Computed values

Task: estimate the r²SCAN+U result for Bi12MnO20 (space group C2).
Answer: conduction-band density-of-states effective mass 4.9 mₑ, effective density of states at the conduction band edge at 300 K 2.7e+20 per cm³, energy separation to the next conduction band of the same spin 0.17 eV, spin splitting between the conduction band edges 0.62 eV, m_h* 22 mₑ and effective hole mass for density of states calculations 6.2 mₑ